{"compound": "Ba₂AuScO₆", "space_group": "R3̄m", "method": "r2SCAN shifted to the HSE06 gap", "energy at which direct absorption first reaches 1 per micrometre [eV]": 3.75, "calculated onset energy in excess of the band gap E_g [eV]": 0.08, "energy at which direct absorption first reaches 10 per micrometre [eV]": 3.91, "absorption coefficient at 589 nm from direct transitions [per μm]": 0.00, "photovoltaic efficiency limit of a 0.5 μm film from direct optical transitions [%]": 0.4}
{"compound": "Ti₃AuN", "space_group": "Cmcm", "method": "r²SCAN", "450 nm reflectance [%]": 49, "550 nm reflectance [%]": 54, "633 nm reflectance [%]": 57, "650 nm reflectance [%]": 57}
{"compound": "CsYCoCl₆", "space_group": "C2", "method": "r2SCAN+U+rVV10", "ΔE_f [eV per atom]": -2.02}
{"compound": "CaPt₂ZnGa", "space_group": "I4̄m2", "method": "r²SCAN", "ħω_p (intraband, unscreened) [eV]": 5.99, "position of the lowest plasmon resonance [eV]": 11.80, "LSPR quality factor −ε′/ε″ (λ = 633 nm)": 0.45, "solar absorptance at zero transmittance [%]": 35, "fraction of daylight transmitted by a 10-nm-thick film [%]": 34, "width of the hyperbolic frequency range [eV]": 0.00}
{"compound": "Ni₃PtCu", "space_group": "C2/m", "method": "r²SCAN", "atomic volume [Å³ per atom]": 11.9}
{"compound": "PuRhBi", "space_group": "Pnma", "method": "HSE", "calculated band gap [eV]": 0.00}
{"compound": "Ti₂ZnGa₃", "space_group": "Cmmm", "method": "r²SCAN", "Bader partial charge averaged over Ti sites [e]": 1.11, "Bader partial charge averaged over Zn sites [e]": -0.31, "Bader partial charge averaged over Ga sites [e]": -0.64}
{"compound": "Ca₇Al₁₀", "space_group": "R3̄m", "method": "r²SCAN", "Ca 3d partial density of states at the Fermi level per eV per Ca atom": 0.30, "Al 3p partial density of states at the Fermi level per eV per Al atom": 0.22}
{"compound": "CuScSnS₃", "space_group": "Pnma", "method": "r²SCAN", "zz component of the Cu electric-field-gradient tensor in its principal axis system [×10²¹ V/m²]": -1.88, "asymmetry parameter η of the Cu EFG tensor": 0.38, "magnitude of C_Q(Cu) [MHz]": 9.98, "Cu NQR frequency ν_NQR (highest line) [MHz]": 5.11, "zz component of the Sc electric-field-gradient tensor in its principal axis system [×10²¹ V/m²]": 0.72, "asymmetry parameter η of the Sc EFG tensor": 0.78}
{"compound": "AuZn11In", "space_group": "C2/m", "method": "r²SCAN", "density of states at the Fermi energy [per eV per atom]": 0.28}
{"compound": "LaMgRhGe₂", "space_group": "I4̄m2", "method": "r²SCAN", "magnitude of C_Q(Mg) [MHz]": 0.895, "Mg NQR frequency ν_NQR (highest line) [MHz]": 0.268, "zz component of the Rh electric-field-gradient tensor in its principal axis system [×10²¹ V/m²]": 0.42, "asymmetry parameter η of the Rh EFG tensor": 0.00, "zz component of the Ge electric-field-gradient tensor in its principal axis system [×10²¹ V/m²]": 7.71, "asymmetry parameter η of the Ge EFG tensor": 0.78}
{"compound": "ErNi₉In₂", "space_group": "P4/mbm", "method": "r²SCAN", "per-atom electron population of the occupied In(5p) states": 2.5, "In 5p-band center vs. E_F (occupied states) [eV]": -4.04}
{"compound": "Y₁₂Ni₅Bi", "space_group": "Immm", "method": "r²SCAN", "bulk resistivity times mean free path along the axis where the product is largest [×10⁻¹⁶ Ω m²]": 40.9, "transport spin polarization P_t [%]": 5}
{"compound": "Ca₃N₂", "space_group": "C2/m", "method": "r²SCAN", "electron mass in a direction 4° away from the perpendicular to the b–c plane [m₀]": 0.28, "effective electron mass in the b direction [m₀]": 0.35, "effective mass of electrons at an angle of 4° to the crystallographic c axis [m₀]": 0.37}
{"compound": "MnHBr₄", "space_group": "P1̄", "method": "r2SCAN+U+rVV10", "E_above_hull [meV atom⁻¹]": 62, "ρ [g cm⁻³]": 4.12}
{"compound": "Y₃Ni₄Al₂", "space_group": "C2/m", "method": "r²SCAN", "zz component of the Al electric-field-gradient tensor in its principal axis system [×10²¹ V/m²]": 3.55, "asymmetry parameter η of the Al EFG tensor": 0.22, "magnitude of C_Q(Al) [MHz]": 12.6, "Al NQR frequency ν_NQR (highest line) [MHz]": 3.74}
{"compound": "Ti₆Ni₅Ga", "space_group": "P1̄", "method": "r²SCAN", "shear modulus of elasticity [GPa]": 48.0, "elastic modulus [GPa]": 131, "lateral contraction ratio ν": 0.36, "ρ [g cm⁻³]": 6.53, "K [GPa]": 156, "universal anisotropy index A^U": 0.24}
{"compound": "BaCa₂WN₄", "space_group": "Pmn2₁", "method": "r²SCAN", "zz component of the Ba electric-field-gradient tensor in its principal axis system [×10²¹ V/m²]": 7.42, "asymmetry parameter η of the Ba EFG tensor": 0.60, "magnitude of C_Q(Ba) [MHz]": 42.3, "Ba NQR frequency ν_NQR (highest line) [MHz]": 22.4, "zz component of the Ca electric-field-gradient tensor in its principal axis system [×10²¹ V/m²]": 1.84, "asymmetry parameter η of the Ca EFG tensor": 0.61}
{"compound": "Rb₂LiSbCl₆", "space_group": "Fm3̄m", "method": "r2SCAN+rVV10", "VBM-referenced center of mass of the occupied Cl 3p partial DOS [eV]": -2.48}
{"compound": "CdZnAsI", "space_group": "R3m", "method": "r2SCAN+rVV10", "electron eff. mass (ab plane) [m₀]": 0.13, "m_e*[001] [m₀]": 0.17}
{"compound": "Ca₄RhCu₃", "space_group": "Pmm2", "method": "r²SCAN", "450 nm reflectance [%]": 49, "550 nm reflectance [%]": 58, "633 nm reflectance [%]": 57, "650 nm reflectance [%]": 57}
{"compound": "BaSr₂Ag₉", "space_group": "R3̄m", "method": "r²SCAN", "ħω_p (intraband, unscreened) [eV]": 3.73, "unscreened plasma energy (minimum over polarisation directions) [eV]": 3.42, "position of the lowest plasmon resonance [eV]": 8.00, "LSPR quality factor −ε′/ε″ (λ = 633 nm)": 1.6, "solar absorptance at zero transmittance [%]": 25, "fraction of daylight transmitted by a 10-nm-thick film [%]": 47}
{"compound": "TbNi₂Sb₂", "space_group": "P4/nmm", "method": "r²SCAN", "CIE 1976 lightness": 77, "CIELAB red-green coordinate a*": -1, "CIELAB b*": 4, "CIELAB chroma C*": 4}
{"compound": "ZnIn₈Bi₂", "space_group": "Immm", "method": "r²SCAN", "ΔE_f [eV per atom]": 0.04}